DFT results

## bare (0001) face of ruthenium, reaction MoO2Cl2 → MoO2Cl* + Cl* at a full inhibitor layer of (dimethylamino)trimethylsilane (bound by SiMe3(NMe2) → SiC5H14N* + ½ H2; 1.9 per nm²), 1.57 nm² periodic slab, gas held at 10 Pa
transition-state theory on r²SCAN+rVV10 results
remark: not checked against measurements; a lower path may exist; from a constrained structure, not a true saddle; the inhibitors move aside, over an unknown barrier; the rate leaves out the wait in a deeper state, so may be far too fast; the top may be a constrained point on the way into the layer; with estimated vibrations
Arrhenius activation energy of the reaction from the adsorbed state at 400 °C: 0.64 eV
log₁₀ of the Arrhenius prefactor for the surface reaction starting from the adsorbed state, in s⁻¹, at 400 °C: 13.1
log10 of the first-order rate constant for reaction of the adsorbed species, in s⁻¹, at 400 °C: 8.3
base-10 logarithm of the reverse rate coefficient in s⁻¹ at 400 °C: -5.1
log10 of the reaction probability per surface collision at 400 °C: -0.4

## CH₃CH₂CH₂N(CH₃)CH₃ adsorbate on the aluminum-terminated (001) face of θ-CuAl₂
RPBE//rev-vdW-DF2 results
remark: the same calculation in rev-vdW-DF2 missed its lab check
chemisorption or physisorption energy (negative if bound): -0.07 eV
energy of formation from CH₄(g), NH₃(g) and H₂(g): 4.69 eV